Calculated properties

Compound	Space group	Case	Method	Remark	Result
monoclinic Al<sub>9</sub>Mn<sub>2</sub>	P2<sub>1</sub>/c, No. 14	(010) slab, terminated by a half-occupied layer of Al, with Al, MnAl, Al, Al, Al, MnAl, Al, 2 Al and Al beneath	r2SCAN meta-GGA	-	perpendicular relaxation of the outermost aluminum atoms away from the slab's central plane 0.18 Å
hexagonal BaAlBO<sub>3</sub>F<sub>2</sub>	P-62c, No. 190	vacant Al site (Vac<sub>Al</sub>)	HSE06 hybrid DFT	further charges may be stable	E(3-/2-) - E<sub>VBM</sub> 3.17 eV; E<sub>CBM</sub> - E(3-/2-) 5.13 eV
monoclinic V<sub>2</sub>O<sub>11</sub>Se<sub>2</sub>	C2/c, No. 15	native O interstitial (O<sub>i</sub>)	DD-RSH-CAM	-	E(0/2+) - E<sub>VBM</sub> 2.87 eV; E<sub>CBM</sub> - E(0/2+) 2.57 eV
orthorhombic In<sub>2</sub>Sr<sub>3</sub>P<sub>4</sub>	Pnnm, No. 58	Sn on the In site (Sn<sub>In</sub>)	r2SCAN+rVV10 with HSE06 band edges	further charges may be stable	unpaired electron count at charge +1 0.00; unpaired electron count at charge 0 1
Na2BeSiO4	P21/c	interstitial Si, in the growth that favours it most	r2SCAN with HSE06 band edges	-	formation energy E<sub>f</sub> of the defect with charge -2 for a Fermi level at the top of the valence band 17.68 eV
In7GaO12	C2/c	interstitial H, in the growth that favours it most	r2SCAN with HSE06 band edges	-	midgap formation energy -0.54 eV
monoclinic MnNiO<sub>2</sub>F<sub>2</sub>	P2/c, No. 13	(100) slab, terminated by a half-occupied layer of F, with a half-occupied layer of Ni, a half-occupied layer of F and O beneath	r2SCAN+U	-	γ<sub>surf</sub> 1.10 J m-2
orthorhombic SrO<sub>2</sub>H<sub>2</sub>	Pnma, No. 62	Li on the Sr site (Li<sub>Sr</sub>), growth conditions giving the lowest defect formation energy	r2SCAN with HSE06 band edges	further charges may be stable	midgap formation energy 0.79 eV
CaSn2O3	Pnma	-	r2SCAN+rVV10	-	computed monolayer energy gap 2.45 eV; computed monolayer direct band gap 2.47 eV; computed monolayer band gap with spin-orbit coupling 2.43 eV
BaCu2Se2	Pnma	Mg on Cu's site, site 4c at 0.06 0.25 0.89, in the growth that favours it most	r2SCAN with HSE06 band edges	further charges may be stable	midgap formation energy 1.46 eV
monoclinic VSr<sub>2</sub>N<sub>3</sub>	C2/c, No. 15	C on the N site (C<sub>N</sub>), 4e (0, 0.55, 0.25)	r2SCAN with HSE06 band edges	further charges may be stable	ZPL energy for electron capture by the 0 charge state 1.71 eV; relaxation energy E<sub>rel</sub> (electron capture, initial charge 0) 0.40 eV; average phonon energy for electron capture in charge state 0 73 meV; S (Huang–Rhys, lower bound) for e⁻ capture at q = 0 5.5; classical barrier for nonradiative electron capture in the 0 charge state 1.06 eV; PL band maximum ħω_max for radiative capture of a CBM electron in charge state 0 1.31 eV
cubic CaF<sub>2</sub>	-	H in an interstitial position neighboring La on the Ca site (H<sub>i</sub>–La<sub>Ca</sub>)	r2SCAN meta-GGA	La_Ca–H_i(+2) is lower with its parts further apart	E(0/2+) - E<sub>VBM</sub> 3.72 eV